Simulation summary

DFT (r2SCAN) gives TaNbCSi (space group R3m, rhombohedral) a formation enthalpy of -0.42 eV atom⁻¹. DFT (r2SCAN) predicts that B1 magnesium oxide (5 GPa) has an average electronic part of the relative permittivity of 2.975, a n_avg (long-wavelength limit, mean over directions) of 1.725 and a signed birefringence (n_ε − n_ω) of 0.000. In the lab, MgO (Fm-3m) at ambient pressure shows an electronic permittivity of 2.95 (square of refractive index) and a refractive index of 1.736 (mean index). DFT (PBEsol) gives ordered MoS0.25SeTe0.75 (space group P3m1, trigonal) (biaxial ε_∥ = +2%, (0001) plane) a calculated band gap of 0.00 eV. DFT (r2SCAN) predicts that Hg2SnCdTe4 (space group Pmmm, orthorhombic) has a formation enthalpy of -0.20 eV atom⁻¹. PET-MAD-S 1.6 (machine-learned potential) predicts that HgAg2GeS4 (space group I-4, tetragonal) has an elastic stiffness constant C44 of 19.32 GPa. DFT (r2SCAN) predicts that MoHfN2 (space group P-6m2, hexagonal) has a DOS near E_F (about ±0.2 eV) of 0.581 states/eV per atom and an average v_F of 2.874 10⁵ m/s. DFT (PBE) predicts that MoCrO6 (space group P21/m, monoclinic) has a calculated minimum direct band gap of 1.592 eV. DFT (PBEsol) gives CaH12O6Br2 (space group P321, trigonal) (uniaxial strain ∥ [0001]: +0.5%) a low-frequency dielectric constant of 7.8. DFT (PBE) predicts that Sc4AlN5 (space group I4/mmm) (at 5 GPa) has a lowest zone-center optical phonon frequency (negative if imaginary) of 45.95 cm-1. DFT-LDA predicts that ordered Ge1.5Si1.5N4 (space group C2, monoclinic) has a shortest Si nearest-neighbour distance of 1.724 Å and a largest Si–ligand distance in the first coordination shell of 1.752 Å. DFT (PBE) predicts that ordered CoGe0.25Si0.75 (space group Pm, monoclinic) has a crystal density of 6.729 g/cm^3, a mean nearest-neighbour (NN) spacing of 2.299 Å, a unit-cell parameter a of 5.391 Å, a b-axis lattice constant of 2.968 Å, a c lattice constant of 6.054 Å and a lattice angle β of the conventional cell of 90.12 deg. GFN1-xTB (tight binding) gives boron nitride (space group Fmm2, orthorhombic) (remark: doubtful) a hole conductivity effective mass (directional harmonic mean) of 1.358 m0. DFT (PBEsol) gives ordered TiGa0.5Al0.5 (space group Cmmm, orthorhombic) an average volume per atom of 15.5 Å³ per atom. DFT (PBE) predicts that ZrSi5N8 (space group Pm, monoclinic) (biaxial ε_∥ = +1.5%, (010) plane) has an average volume per atom of 12.0 Å³ per atom. PET-OMat-S (machine-learned potential) predicts that PdAu2CdZn4 (space group R-3m) (remark: without LO-TO splitting) has an ω_max(Γ) of 161 cm-1. DFT (PBE) gives InGaAs2 (space group P3m1) an average volume per atom of 26.7 Å³ per atom.